First-principles data

a collision-limit estimate on ωB97M(2)//PBE0-D3(BJ) predicts that the gas-phase reaction ZrCp(OH)3 → ZrCp(OH)2 + OH (remark: not checked against measurements) has a maximum possible log10 k∞ at 200 °C, k∞ in s⁻¹ of -37.8, a maximum possible log10 k∞ at 300 °C, k∞ in s⁻¹ of -28.5 and a maximum possible log10 k∞ at 400 °C, k∞ in s⁻¹ of -21.9.